Calculated properties

formula	method	threshold voltage [V]	log₁₀(J_gate) [A/cm²]	effective workfunction [eV]	separation work [J/m2]
TiN on 1.9 nm HfO2 and 0.7 nm SiO2, oxygen plane with 3 N, contact plane with 4 Ga, second plane with 1 O	LDA	-0.751	0.357	3.45	5.44